Simulation summary

tetragonal CuMnZn6 [P4/mmm] (biaxial ε_∥ = +2%, (001) plane) was studied in r2SCAN meta-GGA, where its out-of-plane strain normal to (001) equals -2.650 %.
Within r²SCAN+D3(BJ), monoclinic ordered In0.75Ga0.25Se0.75S0.25 [Cm] (under 2 GPa) (remark: without LO-TO splitting) is found to have a highest-frequency Γ mode without LO–TO splitting of 298 1/cm.
Within r2SCAN meta-GGA, rhombohedral Br2KLi4N [R-3m] is found to have an electron effective mass of 0.40 mₑ.
Within DFT-LDA, CuCd2GaSe4 [I-4] (remark: without LO-TO splitting) is found to have a highest-frequency Γ mode without LO–TO splitting of 251 1/cm.